Simulation summary

| Crystal | Space group | System | Functional | Remark | Result |
|---|---|---|---|---|---|
| GdCuO2 | - | (11-20) film, about 7 Å thick (on the ordered crystal's own axes), with La for the outermost Gd | r2SCAN meta-GGA | - | EA 1.12 eV |
| (100)-oriented RbNa2SbO4 surface | I-42m, tetragonal | 5.9 Å film | MS-PBEl | doubtful: it includes the strain energy of another functional's geometry | surface energy σ 0.36 J/m² |
| (10-10)-oriented intermetallic NiAl5 surface | P-3m1, trigonal | 7.3 Å film | r2SCAN meta-GGA | - | surface energy σ 1.13 J/m² |
| calcium lanthanum cobalt phosphide (CaLaCo4P4) | P4/mmm, tetragonal | - | DFT (PBEsol) | - | total magnetic moment per atom 0.20 μB per atom |
| calcium aluminum silicide (Ca4Al3Si) | Pmm2, orthorhombic | neutral antisite Al on the Si sublattice, 32-atom cell, from the pure elements | SCAN+rVV10 | doubtful: it includes the strain energy of another functional's geometry | energy of formation 0.81 eV |
| (010)-oriented intermetallic HfTiNi2 surface | P21/m, monoclinic | 4.0 Å film | HSE06 hybrid DFT | doubtful: it includes the strain energy of another functional's geometry | surface energy σ 2.13 J/m² |
| Pb6S5Te | C2/m, monoclinic | - | mBJ | - | computed width of the largest electronic gap close to EF 1.113 eV; computed HOMO-LUMO gap 1.113 eV |
| (100)-oriented LiCdPSe4 surface | I-4, tetragonal | 15.4 Å film | rVV10 | - | IP 5.85 eV |
| cesium thallium chloride (Cs2TlCl5) | I4mm, tetragonal | neutral Cs vacancy, 32-atom cell, from the pure elements | DFT (PBEsol) | - | energy of formation 5.32 eV |
| Zn3SSeTe | Imm2 | (100) surface, 4.0 Å film | HSE06@PBE | - | computed Eg^dir 2.820 eV |
| (110)-oriented intermetallic Co3CuAl4 surface | P2/m, monoclinic | 9.2 Å film | HSE06 hybrid DFT | - | computed energy gap 0.00 eV |
| platinum silicide (Pt2Si3) | P63/mmc, hexagonal | - | OFR2 | - | density of states N(E) averaged over approximately EF ± 0.4 eV 0.263 states/eV per atom |
| (010)-oriented Cu2SiTe3 surface | Cc, monoclinic | 6.2 Å film | HISS | doubtful: it includes the strain energy of another functional's geometry | surface energy σ 0.45 J/m² |
| intermetallic Ba3SrPt | R-3m, rhombohedral | Eu substitutional on Sr, 1 in 7 | r2SCAN meta-GGA | doubtful: differences from other cells or methods may come from unequal k-meshes, smearings or other settings | maximum site-projected spin moment 6.721 μ_B |
| intermetallic Ag3Cu2InSn2 | Pm, monoclinic | Cd substitutional on Ag (next to 2 Ag, 4 Cu, 2 In and 3 Sn), 1 in 12 | HSE06 hybrid DFT | - | density of states N(E) averaged over approximately EF ± 0.4 eV 0.262 states/eV per atom |
| SrZrGeO5 | C2/c, monoclinic | neutral Sr vacancy, 32-atom cell, from the pure elements | DFT (PBEsol) | - | energy of formation 10.01 eV |
| intermetallic Ta2PtAl3 | R-3m, rhombohedral | neutral Pt vacancy, 24-atom cell | r2SCAN meta-GGA | - | mean outward relaxation of the nearest neighbours around the defect -0.129 Å; largest host-atom relaxation distance 0.161 Å |
| aluminum telluride (Al2Te3) | Cc, monoclinic | (010) face, 6.3 Å film | DFT-LDA | - | EA 4.08 eV |
| lanthanum tantalum niobium oxide (La5TaNbO12) | C2, monoclinic | - | MACE-MPA-0 (machine-learned potential) | - | isotropic shear modulus μ (Hill approximation) 48.25 GPa; aggregate Young's modulus Y (VRH) 128.6 GPa; frequency of the highest optical mode at Γ in the computed cell 636.4 1/cm; mixing energy relative to La5Nb2O12 and La5Ta2O12 in the C2/m structure -9.852 meV/atom; ν_VRH 0.333; polycrystalline longitudinal sound velocity 5.476 km s⁻¹ |
| Rh2P2SeS | P21, monoclinic | - | BEEF-vdW | doubtful | electron effective mass 0.55 mₑ |
| (001)-oriented intermetallic Sr4IrPd surface | C2/c, monoclinic | 6.4 Å film | r2SCAN meta-GGA | - | electron work function 2.49 eV |
| lanthanum copper oxide (LaCuO3) | Imma, orthorhombic | neutral O self-interstitial, 40-atom cell, from the pure elements | DFT (PBEsol) | - | energy of formation 4.00 eV |
| platinum telluride (PtTe2) | C2/m, monoclinic | sheet, 3 layers | DFT-LDA | - | density of states N(E) averaged over approximately EF ± 0.2 eV 0.266 states/eV per atom |
| sodium gallium germanide (Na5GaGe2) | P21/m, monoclinic | neutral Ge vacancy (7-fold site), 32-atom cell, from the pure elements | r2SCAN meta-GGA | doubtful: a label or description may not fit the structure that was computed | energy of formation 1.70 eV |